monoclinic BiIn₂GaS₆ [P2₁/m, No. 11], missing Bi atom / r2SCAN+rVV10 with HSE06 band edges / zero phonon line (electron capture at charge -2) 1.57 eV / relaxation energy (electron capture at charge -2) 0.79 eV / mean phonon energy (electron capture at charge -2) 23 meV / lower bound on the Huang Rhys factor (electron capture at charge -2) 33.8 / classical barrier to nonradiative capture (electron capture at charge -2) 0.19 eV / emission peak if radiative (electron capture at charge -2) 0.78 eV
monoclinic CuNiF₄ [P2₁/c, No. 14], (001) facet, top layer F, then F and CuNi, from the bulk band edges / r2SCAN+U / ionization potential 7.17 eV
orthorhombic CuScHfS₄ [Imma, No. 74], Nb substitutional on Hf / r2SCAN with HSE06 band edges / unpaired electrons (charge +1) 0.00 / unpaired electrons (charge 0) 1
orthorhombic SrB₂O₄ [Pbcn, No. 60], missing O atom, 8d: 0.09, 0.24, 0.59 / r2SCAN with HSE06 band edges / emission width at 300 K (electron capture at charge +1) 0.89 eV